a-Si3N4 with 4.3 NH2/nm² and 4.3 NH/nm², surface N atom (bonded to 2 H and Si, and to B of the adsorbate; 0.9 Å below the adsorbate-free surface's top heavy atom) beside intact adsorbed BF3, adsorbate coverage of 0.86 per nm² | r2SCAN on r2SCAN+rVV10 geometries (remark: one small patch, and a learned potential made the glass; the surface is metastable, as it has a lower form) | Bader charge of N (ground state) -1.65 e | Bader charge of N (with the core hole, counting its charge) -1.49 e
NH2-terminated AlN(0001) with NH3 replacing NH2 on one in four of the top Al atoms, surface N atom (bonded to 3 H and Al; donating an H bond to F, donating 2 H bonds to N; level with the adsorbate-free surface's top heavy atom) beside reacted XeF2 (split into Xe (with no bond to the surface), F (with no bond to the surface) and F (on Al)), adsorbate coverage of 1.00 per nm² | r2SCAN on r2SCAN+rVV10 geometries (remark: the slab has an unscreened polarization field; other products may be lower) | Bader charge of N (ground state) -1.50 e | Bader charge of N (with the core hole, counting its charge) -1.45 e
clean m-HfO2(-111), N atom (bonded to 2 H and N, and to Hf of the surface) of intact adsorbed N2H4, adsorbate coverage of 0.76 per nm² | r2SCAN on r2SCAN+rVV10 geometries | Bader charge of N (ground state) -0.88 e | Bader charge of N (with the core hole, counting its charge) -0.98 e | adsorbate's gain of Bader electrons with the core hole (which overstates the charge transfer) 0.22
hydroxylated alpha-phase Al2O3 (0001) with 15.3 × 10¹⁴ bridging OH groups per cm², N atom (in C6H6N; bonded to H and C, and to 2 Al of the surface; donating 2 H bonds to O) of the adsorbed product of the step OH* + aniline → NHPh* + H2O, adsorbate coverage of 0.73 per nm² | r2SCAN on r2SCAN+rVV10 geometries (remark: the product may have lower forms) | Bader charge of N (ground state) -1.58 e | Bader charge of N (with the core hole, counting its charge) -1.40 e | adsorbate's gain of Bader electrons with the core hole (which overstates the charge transfer) 0.18